First-principles data

Cu6Sn (P3) by r2SCAN meta-GGA => ΔEf 0.03 eV atom⁻¹
Ti5Co8Cu2In5 (I4/m) by r2SCAN meta-GGA => ΔEf -0.24 eV atom⁻¹
Si4O7 (R-3) by r2SCAN+U => ΔEf -2.91 eV atom⁻¹
indium orthovanadate (P2_1/m), no spin by r2SCAN meta-GGA => ΔEf -2.10 eV atom⁻¹
MgBeTe2 (Pmc2_1) by r2SCAN+rVV10 => ΔEf -0.69 eV atom⁻¹
Ba4Mn6BiSbAs6 (Immm) by r2SCAN meta-GGA => ΔEf -0.94 eV atom⁻¹
Bi2Fe2O5 (Pnma) by r2SCAN+U+rVV10 => ΔEf -1.35 eV atom⁻¹
TiAlAs2 (Cmc2_1) by r2SCAN+rVV10 => ΔEf -0.64 eV atom⁻¹
BaV2O2F8 (P622), no spin by HSE06 hybrid DFT => ΔEf -3.15 eV atom⁻¹
MgGa2GeO6 (P2_1/c) by r2SCAN meta-GGA => ΔEf -2.21 eV atom⁻¹
Ag2CuPO4 (P2_1/c) by r2SCAN+rVV10 => ΔEf -1.31 eV atom⁻¹
GeTaN3 (P2_1/m) by r2SCAN meta-GGA => ΔEf -0.70 eV atom⁻¹